{"formula": "Pb3S2Se", "sg": "No. 123", "xc": "GGA-PBEsol", "shear modulus (Hill average) [GPa]": 31.17, "Young's modulus (Hill average) [GPa]": 79.15, "elastic constant C11 [GPa]": 96.89, "elastic constant C12 [GPa]": 60.51, "elastic constant C13 [GPa]": 14.20, "elastic constant C33 [GPa]": 144.0}
{"formula": "sodium palladium sulfide (Na2PdS2)", "sg": "No. 71", "xc": "PET-OMat-S+D3(BJ) (machine-learned potential)", "shear modulus (Hill average) [GPa]": 17.70, "Young's modulus (Hill average) [GPa]": 47.19, "Poisson's ratio (Hill average)": 0.333, "longitudinal speed of sound in a polycrystal [km/s]": 4.320, "transverse speed of sound in a polycrystal [km/s]": 2.162, "elastic Debye temperature [K]": 270.6}
{"formula": "ordered Mg0.5Cd0.5Cu2O3", "sg": "No. 25", "xc": "MACE-MPA-0 (machine-learned potential)", "shear modulus (Hill average) [GPa]": 33.50, "Young's modulus (Hill average) [GPa]": 87.63, "highest zone-centre vibration of the computed cell [cm⁻¹]": 511.1, "energy of mixing from MgCu2O3 and CdCu2O3 in the Pmmn structure [meV/atom]": 7.585, "Poisson's ratio (Hill average)": 0.308, "longitudinal speed of sound in a polycrystal [km/s]": 4.508}
{"formula": "BeLi2Br4", "sg": "I-42m", "xc": "GGA-PBEsol", "shear modulus (Hill average) [GPa]": 5.63, "Young's modulus (Hill average) [GPa]": 14.92, "elastic constant C11 [GPa]": 18.52, "elastic constant C12 [GPa]": 8.76, "elastic constant C13 [GPa]": 13.97}
{"formula": "PdCuNiSn2 intermetallic", "sg": "No. 156", "xc": "SevenNet-0 (machine-learned potential)", "shear modulus (Hill average) [GPa]": 7.55, "Young's modulus (Hill average) [GPa]": 22.16, "elastic constant C11 [GPa]": 126.4, "elastic constant C12 [GPa]": 116.6, "elastic constant C13 [GPa]": 91.14, "elastic constant C33 [GPa]": 161.2}
{"formula": "ordered PbSe0.5S0.25Te0.25", "sg": "No. 65", "xc": "DFT-LDA", "shear modulus (Hill average) [GPa]": 33.43, "Young's modulus (Hill average) [GPa]": 84.04, "highest zone-centre vibration of the computed cell [cm⁻¹]": 172.3, "Poisson's ratio (Hill average)": 0.257, "longitudinal speed of sound in a polycrystal [km/s]": 3.439, "transverse speed of sound in a polycrystal [km/s]": 1.967}
{"formula": "ZrSe2 (zirconium diselenide)", "sg": "No. 11", "xc": "r2SCAN meta-GGA", "shear modulus (Hill average) [GPa]": 31.85, "Young's modulus (Hill average) [GPa]": 82.42, "Poisson's ratio (Hill average)": 0.294, "longitudinal speed of sound in a polycrystal [km/s]": 4.324, "transverse speed of sound in a polycrystal [km/s]": 2.337}
{"formula": "ScMnNiPt", "sg": "F-43m", "xc": "MACE-MPA-0 (machine-learned potential)", "shear modulus (Hill average) [GPa]": 26.16, "Young's modulus (Hill average) [GPa]": 73.85, "elastic constant C11 [GPa]": 146.9, "elastic constant C12 [GPa]": 134.9, "elastic constant C44 [GPa]": 61.41, "Poisson's ratio (Hill average)": 0.411}
{"formula": "NaNiCl3", "sg": "R-3", "xc": "MACE-MPA-0 (machine-learned potential)", "shear modulus (Hill average) [GPa]": 14.66, "Young's modulus (Hill average) [GPa]": 38.06, "elastic constant C11 [GPa]": 58.16, "elastic constant C12 [GPa]": 25.62, "elastic constant C13 [GPa]": 16.71, "elastic constant C33 [GPa]": 50.39}
{"formula": "iridium silicide (IrSi2)", "sg": "No. 140", "xc": "PET-OMat-S (machine-learned potential)", "shear modulus (Hill average) [GPa]": 72.67, "Young's modulus (Hill average) [GPa]": 194.2, "elastic constant C11 [GPa]": 342.0, "elastic constant C12 [GPa]": 144.1, "elastic constant C13 [GPa]": 91.54, "elastic constant C33 [GPa]": 444.8}
{"formula": "ordered Cs0.5Rb0.5MgP", "sg": "No. 99", "xc": "PET-MAD-S 1.6 (machine-learned potential)", "shear modulus (Hill average) [GPa]": 19.65, "Young's modulus (Hill average) [GPa]": 46.34, "elastic constant C11 [GPa]": 70.79, "elastic constant C12 [GPa]": 5.88, "elastic constant C13 [GPa]": 12.88, "elastic constant C33 [GPa]": 27.88}
{"formula": "potassium cerium iron oxide (KCe2FeO6)", "sg": "No. 148", "xc": "CHGNet 0.3.0+D3(BJ) (machine-learned potential)", "shear modulus (Hill average) [GPa]": 29.62, "Young's modulus (Hill average) [GPa]": 76.84, "elastic constant C11 [GPa]": 161.1, "elastic constant C12 [GPa]": 84.48, "elastic constant C13 [GPa]": 16.17, "elastic constant C33 [GPa]": 79.31}
{"formula": "MgSiPSb", "sg": "No. 9", "xc": "GGA-PBEsol", "shear modulus (Hill average) [GPa]": 23.73, "Young's modulus (Hill average) [GPa]": 62.79, "highest zone-centre vibration of the computed cell [cm⁻¹]": 462.2, "Poisson's ratio (Hill average)": 0.323, "longitudinal speed of sound in a polycrystal [km/s]": 5.141, "transverse speed of sound in a polycrystal [km/s]": 2.629}
{"formula": "CuAlSeS", "sg": "No. 8", "xc": "SevenNet-0 (machine-learned potential)", "shear modulus (Hill average) [GPa]": 21.16, "Young's modulus (Hill average) [GPa]": 57.41, "highest zone-centre vibration of the computed cell [cm⁻¹]": 465.2, "energy of mixing from CuAlSe2 and CuAlS2 in the P3m1 structure [meV/atom]": 11.18, "Poisson's ratio (Hill average)": 0.357, "longitudinal speed of sound in a polycrystal [km/s]": 4.834}
{"formula": "AlB4N5", "sg": "No. 119", "xc": "PET-MAD-S 1.6 (machine-learned potential)", "shear modulus (Hill average) [GPa]": 273.6, "Young's modulus (Hill average) [GPa]": 637.2, "elastic constant C11 [GPa]": 748.4, "elastic constant C12 [GPa]": 17.84, "elastic constant C13 [GPa]": 167.5, "elastic constant C33 [GPa]": 651.0}
{"formula": "LiZrPdIn intermetallic", "sg": "No. 216", "xc": "PET-OMAD-S (machine-learned potential)", "shear modulus (Hill average) [GPa]": 49.26, "Young's modulus (Hill average) [GPa]": 128.2, "elastic constant C11 [GPa]": 143.7, "elastic constant C12 [GPa]": 89.23, "elastic constant C44 [GPa]": 73.21, "Poisson's ratio (Hill average)": 0.301}